Simulation summary

r2SCAN meta-GGA gives the Y<sub>4</sub>ZrN<sub>5</sub> (310) surface (I4/m, #87) an electron work function of 1.84 eV.

r2SCAN meta-GGA gives the LaIrIn<sub>2</sub> (170) surface (Cmcm, #63) an electron work function of 3.43 eV.

r2SCAN meta-GGA predicts that the Fe<sub>2</sub>AlB<sub>2</sub> (111) surface (Cmmm, #65) has an electron work function of 4.87 eV.

r2SCAN+D4 predicts that the Ge<sub>2</sub>Te<sub>3</sub> (10-12) surface (P-31m, #162) has an electron work function of 4.80 eV.

r2SCAN meta-GGA predicts that the (121) surface of ZrNiIr (Imma) (no spin) has an electron work function of 4.32 eV.

r2SCAN meta-GGA predicts that the beta-hafnium (100) surface has an electron work function of 3.23 eV. As measured, Hf (cubic, Im-3m) has a work function of 3.53 eV (high-temperature phase, wire heated in vacuum, thermionic emission).

GGA-PBEsol predicts that the BaZn<sub>2</sub>Sb<sub>2</sub> (001) surface (Pnma, #62) has an electron work function of 4.13 eV.

r2SCAN meta-GGA predicts that the (310) surface of Ti4Ga5Al (P4/m) has an electron work function of 4.20 eV.

r2SCAN meta-GGA predicts that the (111) surface of Sc3TiNi4 (P4/mmm) (no spin) has an electron work function of 3.47 eV.

r2SCAN meta-GGA predicts that the (120) surface of Ba2AlGe2 (Ibam) has an electron work function of 2.27 eV.

r2SCAN+D4 predicts that the (11-20) surface plane of CdAs<sub>2</sub> (cadmium diarsenide) (P-3m1, #164) has an electron work function of 4.27 eV.

r2SCAN meta-GGA gives the CaCu<sub>6</sub>In<sub>6</sub> (100) surface (Immm, #71) an electron work function of 4.04 eV.

r2SCAN meta-GGA predicts that the Fe<sub>6</sub>AlGe (111) surface (P4/mmm, #123) has an electron work function of 4.31 eV.

r2SCAN meta-GGA predicts that the Mg<sub>3</sub>Au<sub>2</sub>Zn (11-20) surface (P-3m1, #164) has an electron work function of 3.98 eV.

r2SCAN meta-GGA predicts that the (21-32) surface of ZrFe3Si2 (P6/mmm) has an electron work function of 4.24 eV.

r2SCAN meta-GGA predicts that the CoBe<sub>4</sub> (210) surface (I4/m, #87) (non-spin-polarized) has an electron work function of 4.66 eV.

r2SCAN meta-GGA gives the Sc<sub>3</sub>Fe (021) surface (Cmcm, #63) an electron work function of 2.85 eV.

r2SCAN+rVV10 predicts that the Ba<sub>2</sub>Sb (101) surface (I4/mmm, #139) has an electron work function of 2.37 eV.

GGA-PBEsol predicts that the TiNb<sub>4</sub>Mo<sub>3</sub> (10-10) surface (R-3m, #166) has an electron work function of 3.90 eV.

r2SCAN+rVV10 gives the (10-10) surface of Dy (P63/mmc) an electron work function of 3.39 eV. When Dy (A3 (hcp), P63/mmc) is measured, the work function is 3.09 eV (thermionic).

r2SCAN+rVV10 gives the Hg<sub>3</sub>Bi<sub>4</sub>Sb<sub>2</sub> (011) surface (P-1, #2) an electron work function of 4.22 eV.

r2SCAN+rVV10 predicts that the (121) surface of Li4La3Sb4 (Immm) has an electron work function of 3.11 eV.

r2SCAN meta-GGA predicts that the BaAs<sub>8</sub> (101) surface (P-1, #2) has an electron work function of 3.51 eV.

r2SCAN meta-GGA predicts that the Sc<sub>5</sub>AsTe<sub>5</sub> (101) surface (C2/m, #12) has an electron work function of 3.83 eV.